Computed values

Compound; Symmetry; Method; Index of refraction; Optical birefringence; expt.
cesium lead bismuth sulfide CsPbBiS3; #156; r2SCAN, of the electrons alone, at long wavelengths; 2.839; 0.588; -
zircon-type LuPO4; #141; r2SCAN, of the electrons alone, at long wavelengths; 1.781; 0.093; refractive index 1.855 (at 589 nm, along c)
Ag3Ta3O6(BO3)2; #189; r2SCAN, of the electrons alone; 2.140; 0.078; -
ScSbO4; #65; r2SCAN, of the electrons alone, at long wavelengths; 2.035; 0.185; -
NaBiF6; R-3; r2SCAN, of the electrons alone, at long wavelengths; 1.442; 0.011; -
Lu2TeS2; R-3m; r2SCAN, of the electrons alone, at long wavelengths; 2.439; 0.542; -
PbBiO2I; #107; r2SCAN, of the electrons alone, at long wavelengths; 2.544; 0.172; -
Ca4SbAsO; #107; r2SCAN, of the electrons alone, at long wavelengths; 2.687; 0.071; -